Computed values

Task: estimate the LDA result for tetragonal BaMnGa$_{2}$Ge in P4/mmm.
Answer: density of states within about 0.2 eV of the Fermi energy 0.429 states/eV per atom